We ran PBEsol+DMFT on monoclinic PtRuCa2O6 (space group C2/m) and found that its calculated band gap is 0.00 eV.